optB86b-vdW run on Cu2GeI4 [No. 12], (001) slab finished: VBM depth below vacuum = 5.3 eV
HSE06 hybrid DFT run on silver titanate (Ag2TiO3) [No. 12] finished: calculated bandgap = 2.4 eV